First-principles data

We ran OFR2 on hafnium at the calcium position in CaInPdPt in F-43m, #216 (1 in 8) and found that its DOS within ~0.4 eV of EF is 0.461 states/eV per atom.
When the (1 0 0) surface plane of Ag2CuInSe4 in I-42m, #121 (14.2 Å film) is calculated with r2SCAN, the DOS within ~0.2 eV of EF is 0.488 states/eV per atom.
When the (10-10) surface of Mo2PtC in P-3m1 (7.5 Å film) is calculated with LDA, the DOS within ~0.2 eV of EF is 0.711 states/eV per atom.
When HfS2Se2Ti in C2/m, #12 is calculated with HSE06+D3(BJ), the theoretical widest DOS gap near the Fermi level EF is 0.614 eV and the theoretical gap between the highest occupied and lowest unoccupied levels is 0.614 eV.
We ran rev-vdW-DF2 on the (1 0 1) surface plane of GaHf4Zn in P4/mcc, #124 (8.1 Å film) and found that its theoretical Eg is 0.00 eV.
When Co5IrTiV5 in Cm, #8 is calculated with r2SCAN, the E_f is -0.28 eV atom⁻¹.
We ran r2SCAN on a neutral potassium monovacancy (3-fold site) in BiKO3 in Pn-3, #201 (60-atom cell, from the pure elements) and found that its formation enthalpy is 4.92 eV.
When a neutral O vacancy (site 5 of 5) in ZnMnSiO5 in P-1 (32-atom cell) is calculated with DD-r²SCANH (remark: not the ground state; doubtful), the theoretical widest DOS gap near the Fermi level EF is 2.271 eV.
We ran HSE03 on Au3Ni in P4/mmm, #123 (remark: doubtful: the average over energy may be far from the value at the Fermi level itself, and can even change the other way) and found that its DOS within ~0.4 eV of EF is 0.519 states/eV per atom.
We ran HISS on the (1 1 0) surface plane of AlCuIrNi in F-43m, #216 (8.2 Å film) and found that its theoretical Eg is 0.00 eV.
We ran PBEsol on the (1 1 0) surface plane of Ni4Zn in I4/m, #87 (11.8 Å film) and found that its work function is 4.61 eV.
We ran vdW-DF-cx on the (100) surface of Ag3Zn4Al4 in P-1 (4.7 Å film) and found that its work function is 4.07 eV.
We ran r2SCAN on PbZrO3 in P21/c and found that its theoretical Eg^dir is 3.486 eV.
We ran r2SCAN on bismuth at the sulfur position (site 1 of 3) in S5Se3Sn3W in Cm, #8 (1 in 10) and found that its length of lattice vector a is 13.21 angstrom, its unit-cell parameter b is 7.765 angstrom, its cell parameter along the c axis is 7.757 angstrom, its mean dopant-site bond length (CN = 3) is 2.791 angstrom and its lattice volume change on a per-atom basis is 9.457 %.
When a neutral Sb vacancy (site 7 of 8) in InGa6AlSb8 in P1 (32-atom cell, from the pure elements) is calculated with r²SCAN+rVV10 (remark: doubtful: it includes the strain energy of another functional's geometry), the formation enthalpy is 3.33 eV.
We ran PBEsol+U on the (1 0 0) surface plane of AgO4VZn in I-4, #82 (5.1 Å film) (remark: doubtful: it includes the strain energy of another functional's geometry) and found that its surface energy σ is 0.55 J/m^2.